Within r²SCAN, CHf2 [No. 166] is found to have an atomic volume of 16.3 Å^3/atom.
Ge2Ru2Y [No. 139] was studied in r²SCAN, where its total magnetic moment per atom equals 0.00 μB/atom.
CuIn2NaS4 [No. 82] was studied in r²SCAN, where its mass density equals 3.88 g/cm^3 and its signed distance to the hull of all other phases (positive above) equals 52 meV atom⁻¹.
Within HSE06, NiCoO2 [R-3m] is found to have a computed band gap Eg of 3.60 eV.
Within r2SCAN+rVV10, for the best-conducting or the mean polarisation, C2Cl2Nb4P [No. 160] (wavelength: 633, thickness: 10) is found to have an energy of the first plasmon for the polarisation of highest conductivity or averaged over polarisations of 9.22 eV.
GeIrP [No. 198] was studied in r²SCAN, where its computed band gap Eg equals 0.00 eV.
Within r2SCAN+rVV10, C2N2O5Zr2 [No. 2] is found to have a total magnetic moment per atom of 0.00 μB/atom.
H6Na2Pt [No. 225] was studied in r²SCAN, where its mass density equals 4.28 g/cm^3, its signed distance to the hull of all other phases (positive above) equals -87 meV atom⁻¹ and its cohesive energy (E_coh) equals 2.86 eV atom⁻¹.